Os-Al compound OsAl (Pm3̄m), Co(Al) by RPBE on r²SCAN geometries (remark: not checked against measurements) => solution energy (against bulk Co and bulk Al) 1.58 eV
W interstitial in a-GeS₂, q = +1 e, Fermi level in mid-gap, arithmetic mean over the global-minimum sites of the cells by r2SCAN (remark: not checked against measurements; a learned potential made the glass; charge or spin leaves the guest in some cells; the guest binds to a flaw of the glass in some cells; an electronic state is unsure) => solution energy (against bulk W) -0.38 eV, solution energy (against a free W atom) -8.30 eV
cobalt silicide CoSi (P2₁3), Clᵢ, most stable site, Cl next to 2 Co and 2 Si, host Si displaced off the lattice sites, Cl taken from HCl with release of H₂ by RPBE on rescaled r²SCAN geometries (remark: not checked against measurements; the small cell strains the interstitial, raising its energy) => solution energy (without zero-point energy) 9.31 eV, solution energy (with zero-point energy from r2SCAN) 9.34 eV
RhSi (Pnma), Br trapped at a vacancy of Si, Br next to 6 Rh and 4 Si, including the vacancy's formation, Br taken from Br2 gas, removed Si referred to the pure element by RPBE on rescaled r²SCAN geometries (remark: not checked against measurements) => solution energy (without zero-point energy) 3.64 eV, solution energy (with zero-point energy from r2SCAN) 3.66 eV
Au interstitial in a-Mo₂C, inserted into the largest voids, then relaxed, average over sites by RPBE on r²SCAN geometries (remark: not checked against measurements; a learned potential made the glass) => solution energy (against bulk Au) 2.32 eV
molybdenum carbide Mo₂C (Pbcn), Zr(Mo) by RPBE on r²SCAN geometries (remark: not checked against measurements) => solution energy (against bulk Zr and bulk Mo) -0.79 eV
TaN (P-6m2), P trapped at a vacancy of N, P next to 6 Ta and 8 N, including the vacancy's formation, P taken from P2 gas, removed N referred to the pure element by r²SCAN+rVV10 on rescaled r²SCAN geometries (remark: not checked against measurements) => solution energy (without zero-point energy) 2.32 eV, solution energy (with zero-point energy from r2SCAN) 2.39 eV
titanium aluminum nitride TiAlN₂ (I4₁/amd), P bound to the Ti vacancy, P with 3 N neighbours, one Al atom relocated onto the Ti sublattice, energy includes vacancy creation, P sourced from PH₃ with H₂ evolved, removed Ti to its pure element by r2SCAN (remark: not checked against measurements) => solution energy (without zero-point energy) 6.38 eV, solution energy (with zero-point energy) 6.22 eV
Ni2Al3 (P-3m1), S trapped at a vacancy of Ni, S next to 7 Al, including the vacancy's formation, S taken from H2S with release of H2, removed Ni referred to the pure element by r²SCAN+rVV10 on rescaled r²SCAN geometries (remark: not checked against measurements) => solution energy (without zero-point energy) 2.11 eV, solution energy (with zero-point energy from r2SCAN) 2.02 eV
CoSi2 (Fm-3m), Ga on Si's site by r2SCAN (remark: not checked against measurements) => solution energy (against bulk Ga and bulk Si) 0.76 eV
Ru interstitial in a-La₂Hf₂O₇, q = -1 e, Fermi level in mid-gap, arithmetic mean over the global-minimum sites of the cells by r²SCAN+rVV10 on r²SCAN geometries (remark: not checked against measurements; a learned potential made the glass) => solution energy (against bulk Ru) 4.02 eV, solution energy (against a free Ru atom) -2.65 eV
In interstitial in a-Ni₅₀Ta₅₀, inserted into the largest voids, then relaxed, average over sites by PBEsol on r²SCAN geometries (remark: not checked against measurements; a learned potential made the glass) => solution energy (against bulk In) 1.07 eV, solution energy at the easiest hop's saddle (against bulk In) 2.89 eV
Ru-Al compound Ru₂Al₃ (I4/mmm), Hf(Ru) by optB86b-vdW on r²SCAN geometries (remark: not checked against measurements) => solution energy (against bulk Hf and bulk Ru) 1.38 eV
Au-Al compound AuAl₂ (Fm3̄m), Zr(Au) by optB86b-vdW on r²SCAN geometries (remark: not checked against measurements) => solution energy (against bulk Zr and bulk Au) 3.31 eV
MoSi2 (I4/mmm), Pd on Si's site by RPBE on r²SCAN geometries (remark: not checked against measurements; may not be converged with the cell's size) => solution energy (against bulk Pd and bulk Si) 2.01 eV
hafnium carbide HfC (Fm3̄m), Feᵢ by optB86b-vdW on r²SCAN geometries (remark: not checked against measurements) => solution energy (against bulk Fe) 6.13 eV